Computed values

Pr3Au3Sb4 in I-43d was studied in r2SCAN+rVV10, where its electric field gradient Vzz at Au equals -1.01 ×10²¹ V/m², its electric field gradient asymmetry η at the gold nucleus equals 0.00, its Au quadrupolar coupling constant CQ (absolute value) equals 13.3 MHz and its highest pure quadrupole resonance frequency of gold equals 6.65 MHz.
Within DFT-r2SCAN, the Mössbauer signal from 193Ir nuclei in V2RhIr in P4/mmm is found to have a Mössbauer quadrupole splitting of iridium of 1.63 mm/s, an electric field gradient Vzz at Ir of 10.5 ×10²¹ V/m² and an electric field gradient asymmetry η at the iridium nucleus of 0.26.
When CuFeO2 (R-3m) is measured, the formation enthalpy is -512.9 kJ/mol (298 K). delafossite CuFeO2 in R-3m was studied in PBE0, where its E_form equals -1.29 eV atom⁻¹.
Within DFT-r2SCAN, Hf4GaGe in I422 is found to have a lowest plasmon excitation energy of 17.05 eV and a width of the photon-energy range with hyperbolic dispersion of 0.00 eV.
The Mössbauer signal from 193Ir nuclei in Sr2IrGa3 in P6_3/mmc was studied in DFT-r2SCAN, where its Mössbauer quadrupole splitting of iridium equals -1.32 mm/s, its electric field gradient Vzz at Ir equals -8.58 ×10²¹ V/m² and its electric field gradient asymmetry η at the iridium nucleus equals 0.00.
Within r2SCAN + SOC, NiRh4Pt5 in Pmmm is found to have a Ni orbital moment for magnetization along the b axis of 0.042 μB and a μ_orb of Ni (spins ∥ c) of 0.027 μB.
Within r2SCAN+rVV10, the Zn (0001)–LaScO3 (100) interface (remark: this method failed a lab check: a work of adhesion's change between two substrates) is found to have a wetting angle θ of 81 degrees.
Within r2SCAN+rVV10 and r2SCAN, CuAu-ordered copper indium telluride in P-4m2 is found to have a hole effective mass including the polaron correction of 0.63 m_e.